DFT results

| compound | space group | system | lab value | method | remark | surface energy [J m⁻²] |
|---|---|---|---|---|---|---|
| TiSnS4 | Imma | (110) surface, 7.6 Å film | - | PBE+rVV10L | doubtful: it includes the strain energy of another functional's geometry | 0.41 |
| trigonal MgTe3Zn2(11-20) surface | P3m1 | 6.5-Å-thick slab | - | DFT-PBEsol | - | 0.35 |
| Cu | Fm-3m | (110) surface, 3.8 Å film | Cu (Fm-3m): mean surface energy = 1.65 J/m² (solid-vapor) | DFT-PBEsol | - | 1.90 |
| V2WGe6 | C222 | (001) surface, 13.3 Å film | - | DFT-PBE | - | 1.33 |
| tetragonal O4SiSn(100) surface | P-42_1m | 9.1-Å-thick slab | - | rigid-ion Morse (force field) | - | 1.50 |
| MnP-type palladium monosilicide(001) surface | Pnma | 9.1-Å-thick slab | - | DFT-PBE | doubtful: it includes the strain energy of another functional's geometry | 1.58 |
| trigonal Co2Fe(0001) surface | P-3m1 | 18.5-Å-thick slab | - | optB88-vdW | doubtful: it includes the strain energy of another functional's geometry | 2.41 |
| NiAs-type BiNi(10-10) surface | - | 3.6-Å-thick slab | - | PW91 | doubtful: it includes the strain energy of another functional's geometry | 0.56 |